Ag2CdSnSe3S (1 1 -2) surface [#8] by r2SCAN+rVV10 → surface energy σ 0.48 J m⁻²
silver zinc gallium oxide AgZn2GaO4 [#121] by the study of doping limits (r2SCAN, against HSE06's band edges) → n-type doping limit below the conduction band minimum -0.23 eV, p-type dopability limit above the valence band edge 1.27 eV
Na4B3C21 [#38] by r2SCAN → ωp,min over all directions 0.04 eV, largest principal value of the plasma frequency tensor 3.59 eV, plasma frequency along the a axis 0.04 eV, Drude plasma frequency for E ∥ b 3.59 eV, Drude plasma frequency for E ∥ c 3.53 eV, rms group velocity of electrons at the Fermi energy 6.26 10⁵ m/s
W2Se3S [Cmce], (001) surface by r2SCAN → surface energy σ 0.04 J m⁻²
Th2SiC [#194] by r2SCAN → D_calc 9.00 g/cm3, energy relative to the most stable decomposition products 224 meV atom⁻¹, cohesion energy 6.40 eV atom⁻¹, DOS at EF 0.78 per eV per atom
chromium titanium nitride CrTi2N3 [#71] by r2SCAN → V/N 9.3 Å3/atom
Pt2AuAl [I4/mcm] by r2SCAN → V/N 15.4 Å3/atom
Zn2RhO4 [Imma] by r2SCAN → V/N 10.9 Å3/atom
magnesium nickel germanide MgNi2Ge [#225] by r2SCAN → D_calc 7.15 g/cm3, energy relative to the most stable decomposition products 113 meV atom⁻¹, cohesion energy 3.96 eV atom⁻¹, DOS at EF 0.51 per eV per atom
thorium aluminum carbide ThAl4C4 [#164], V_Al⁰, Al-rich by r2SCAN → energy of formation 2.93 eV
intermetallic ScPt5 [#65] by r2SCAN → bulk elastic modulus 231 GPa
tantalum molybdenum nitride Ta3Mo3N4 [#99] by r2SCAN+rVV10 → V/N 11.5 Å3/atom